| compound | system | functional | remark | result |
|---|---|---|---|---|
| amorphous InGaZnO4 (cooled at 3 K/ps) | In atom (bonded to 5 O at 2.07 to 2.21 Å), defect-free, quenched sample 7 | r2SCAN | such values missed their lab check, which had only other elements; a learned potential made the glass | indium-115 quadrupolar coupling C_Q 150 MHz; quadrupolar asymmetry 0.55 |
| alpha-cristobalite SiO2 (101) surface carrying 4.9 × 10¹⁴ single silanols/cm² | band of the Si-O stretch of OH bonded to Si (mixed with the bend of OH bonded to Si; motion of the slab's own bonds; the lower in wavenumber of 2 such; 2 modes per cell) at the reacting site before the step O-MoCl4* + H2O → O-MoCl3(OH)* + HCl (earlier: MoCl5 binds at O-H and loses Cl as HCl), 1.6 nm² supercell | rev-vdW-DF2 | not checked against measurements | I_IR per cell (E ⊥ surface) 17 km/mol |